First-principles data

compound & symmetry & case & method & remark & result \\
\hline
NbCrB₃ & C2/m & (2+2) SL & DFT (PBEsol) & - & density of states within about 0.4 eV of the Fermi energy 0.475 states/eV per atom; spin polarization near the Fermi level 2.76 %; maximum spin magnetic moment on a single atom 1.082 Bohr magnetons \\
CaPd₂GeSi & I4mm & - & r2SCAN meta-GGA & - & density of states within about 0.4 eV of the Fermi energy 0.492 states/eV per atom \\
SrIrO₃ & Cmcm & - & DFT (PBEsol) & - & density of states within about 0.4 eV of the Fermi energy 0.485 states/eV per atom; spin polarization near the Fermi level -0.77 %; maximum spin magnetic moment on a single atom 0.055 Bohr magnetons \\
Ti₄WRu₃ & P4/mmm & - & r²SCAN+SOC & - & density of states within about 0.4 eV of the Fermi energy 0.504 states/eV per atom \\
Zr₂Ta₂SeSTe₆ & P3m1 & (2+2) SL & OFR2 & - & density of states within about 0.4 eV of the Fermi energy 0.443 states/eV per atom \\
FeRuSi4 & P4/mmm & 1 + 1 superlattice & HSE06 hybrid DFT & - & density of states within about 0.4 eV of the Fermi energy 0.210 states/eV per atom \\
TaZn₃ & P-6m2 & - & r²SCAN+SOC & - & density of states within about 0.4 eV of the Fermi energy 0.477 states/eV per atom \\
TiVN₂ & R-3m & (4+4) SL & DFT (PBEsol) & - & density of states within about 0.4 eV of the Fermi energy 0.626 states/eV per atom \\
NbIrCo₂ & Ama2 & - & DFT (PBEsol) & - & density of states within about 0.4 eV of the Fermi energy 0.910 states/eV per atom; spin polarization near the Fermi level -0.89 %; maximum spin magnetic moment on a single atom 0.124 Bohr magnetons \\
NbMo₅ & C2/m & - & HSE06 hybrid DFT & - & density of states within about 0.4 eV of the Fermi energy 0.418 states/eV per atom \\
D022 NbPd₃ & - & - & BLYP & - & density of states within about 0.4 eV of the Fermi energy 0.537 states/eV per atom \\
Sc₂ZrO & P6₃/mmc & - & r2SCAN meta-GGA & - & density of states within about 0.4 eV of the Fermi energy 0.879 states/eV per atom \\
Ag2SnAsP & P2/m & 1 + 1 superlattice & DFT-LDA & doubtful: the k-mesh, or the interpolation on it, may be too coarse & density of states within about 0.4 eV of the Fermi energy 0.408 states/eV per atom \\
V₂SiGeO₄ & R-3m & (1+1) SL & BEEF-vdW & - & density of states within about 0.4 eV of the Fermi energy 0.617 states/eV per atom \\
Zr2Co & I4/mmm & - & r2SCAN meta-GGA & - & density of states within about 0.4 eV of the Fermi energy 0.801 states/eV per atom; spin polarization near the Fermi level -12.27 %; maximum spin magnetic moment on a single atom 1.576 Bohr magnetons \\
Nb₄Co₄InGa & Pmc2₁ & (2+2) SL & N12 & - & density of states within about 0.4 eV of the Fermi energy 0.682 states/eV per atom \\
Zr₂CoNiGe₂ & P2₁/c & (2+2) SL & r2SCAN meta-GGA & - & density of states within about 0.4 eV of the Fermi energy 0.605 states/eV per atom \\
In₈TeSeS₂ & Pmm2 & (1+1) SL & HSE06 hybrid DFT & doubtful & density of states within about 0.4 eV of the Fermi energy 0.210 states/eV per atom \\
BaCu3Si & P4/nmm & - & HSE06 hybrid DFT & - & density of states within about 0.4 eV of the Fermi energy 0.424 states/eV per atom \\
Co₂Al₂SiGe & P4/nmm & (2+2) SL & PBEsol+SOC & - & density of states within about 0.4 eV of the Fermi energy 0.527 states/eV per atom \\
InIr₅ & P-3m1 & - & DFT-LDA & - & density of states within about 0.4 eV of the Fermi energy 0.925 states/eV per atom \\
Cu₃Li & Pm-3m & - & r2SCAN meta-GGA & - & density of states within about 0.4 eV of the Fermi energy 0.286 states/eV per atom \\
AgHgGa₂O₄ & P-6m2 & - & DFT-LDA & - & density of states within about 0.4 eV of the Fermi energy 0.269 states/eV per atom \\
NdReGe & P4/nmm & - & r²SCAN+SOC & doubtful & density of states within about 0.4 eV of the Fermi energy 1.315 states/eV per atom \\
UNiP₂ & P4/nmm & - & AM05 & - & density of states within about 0.4 eV of the Fermi energy 1.437 states/eV per atom; spin polarization near the Fermi level 45.23 %; maximum spin magnetic moment on a single atom 1.077 Bohr magnetons \\
Ca₄NiCo₃ & Pmm2 & - & DFT-LDA & - & density of states within about 0.4 eV of the Fermi energy 1.095 states/eV per atom; spin polarization near the Fermi level -33.08 %; maximum spin magnetic moment on a single atom 0.786 Bohr magnetons \\
CaNiSnGe2 & I4mm & - & TM & - & density of states within about 0.4 eV of the Fermi energy 0.353 states/eV per atom \\
hcp Nb & P63/mmc & - & HSE06 hybrid DFT & - & density of states within about 0.4 eV of the Fermi energy 1.068 states/eV per atom \\
Cs₅KAs₂ & P-6m2 & - & DFT-LDA & - & density of states within about 0.4 eV of the Fermi energy 0.522 states/eV per atom \\
Y₆AsPTe₄ & P2₁/m & (2+2) SL & DFT (PBEsol) & - & density of states within about 0.4 eV of the Fermi energy 0.477 states/eV per atom \\
V₆PdPt & Pm-3 & (1+1) SL & DFT (PBEsol) & - & density of states within about 0.4 eV of the Fermi energy 1.274 states/eV per atom; G_VRH 98.60 GPa; Hill-averaged Young's modulus 258.4 GPa; maximum zone-centre vibrational frequency of the computational cell 280.3 cm⁻¹; Poisson's ratio (Voigt–Reuss–Hill average) 0.311; polycrystalline P-wave velocity 6.181 km s⁻¹ \\
Hf₂Sc₄CuAu & Pmmm & (1+1) SL & DFT (PBEsol) & - & density of states within about 0.4 eV of the Fermi energy 1.109 states/eV per atom \\